Calculated properties

Within r²SCAN, a (103)-oriented surface of CeAsO (I4/mmm, no. 139) (remark: perhaps lowered by a distortion) is found to have a surface energy of 0.72 J/m2.
Within r²SCAN, the (10-14) surface of Fe2Co3Ga (P-3m1) is found to have a surface energy of 2.41 J/m2.
Within r²SCAN, a (131)-oriented surface of V2TiN (C2221, no. 20) is found to have a surface energy of 2.63 J/m2.
Within r²SCAN, the (021) surface of Zr3TiSn4O12 (Pm) is found to have a surface energy of 0.65 J/m2.
Within r²SCAN, the (110) surface of β-Ti3Au (Pm-3n) is found to have a surface energy of 2.31 J/m2.
The (011) surface of HfSn15H64 (P1) was studied in r²SCAN+rVV10, where its surface energy equals 0.08 J/m2.
A (13-3)-oriented surface of Cd2MgTe3 (Cc, no. 9) was studied in r²SCAN, where its surface energy equals 0.31 J/m2.
A (110)-oriented surface of CuRhHf4 (P4/mmm, no. 123) was studied in r²SCAN+rVV10, where its surface energy equals 2.22 J/m2.
A (310)-oriented surface of Rh3ScB (Pm-3m, no. 221) was studied in r²SCAN, where its surface energy equals 2.34 J/m2.
A (120)-oriented surface of Ga8Cu7AgO16 (C2/m, no. 12) was studied in r²SCAN, where its surface energy equals 0.84 J/m2.
Within r²SCAN, a (001)-oriented surface of Pd7Mn3 (Cmmm, no. 65) is found to have a surface energy of 1.74 J/m2.
A (310)-oriented surface of Aurivillius-phase Ta2Bi2BaO9 (I4/mmm, no. 139) was studied in r²SCAN, where its surface energy equals 0.98 J/m2.
Within r²SCAN, a (100)-oriented surface of CoSc3C4 (Immm, no. 71) is found to have a surface energy of 2.26 J/m2.
Within r²SCAN, a (221)-oriented surface of Al2GaPd5 (Cmmm, no. 65) is found to have a surface energy of 1.40 J/m2.
A (010)-oriented surface of AlCa2F7 (Pnma, no. 62) was studied in r²SCAN, where its surface energy equals 0.44 J/m2.
The (110) surface of RbAlTe2 (I4/mcm) was studied in r²SCAN+rVV10, where its surface energy equals 0.28 J/m2.